Calculated properties

(1̄11)-oriented monoclinic HfO₂ after surface hydroxylation (2.3 × 10¹⁴ terminal and 2.3 × 10¹⁴ bridging OH groups/cm²), surface O atom (bonded to 2 Hf, and to Sn of the adsorbate; accepting an H bond from O; 0.6 Å below the adsorbate-free surface's top heavy atom) beside intact adsorbed SnCl4, coverage 0.76 per nm² / r2SCAN+rVV10 (remark: a bond of the surface opens) / shortest bond length O-Hf: 2.17 Å / longest bond length O-Hf: 2.28 Å / bond length O-Sn (to the adsorbate): 1.99 Å / hydrogen-bond length from H to its acceptor (accepted from O): 1.72 Å